- RuAl/Hf0.5Zr0.5O2/RuAl capacitor (polar Pca2_1 (001) film, (110) electrodes, short-circuited), 8 cation planes, ordered alloy, CsCl-type RuAl matched to film, abrupt, single domain, P from cubic fluorite, O added at 1/2 per outermost cation at the top interface, polarized toward the top interface: RPBE on r2SCAN+rVV10 geometries (remark: not checked against measurements; includes any change in the interface's reconstruction) energy change from the stoichiometric interface (relative to O2 at 0 K, uncorrected) -3.27 eV per O added